Crystal & Symmetry & Theory & Remark & E$_{f}$ [eV per atom] \\
\hline
ordered WSe$_{1.5}$Te$_{0.5}$ & P2/m, no. 10 & rVV10 & - & -0.32 \\
lithium gallate & I$\bar{4}$2d, no. 122 & WC & doubtful: it includes the strain energy of another functional's geometry & -1.96 \\